Calculated properties

r2SCAN + SOC gives V5WMn4 (space group P4/mmm) a magnetic anisotropy constant of -1.30 MJ/m³ and a magnetic anisotropy energy of -0.12 meV per magnetic atom.